| compound | space group | functional | energy relative to the CsCl-type phase [meV per atom] |
|---|---|---|---|
| PtTi | #166 | EAM (force field) | 1.54 |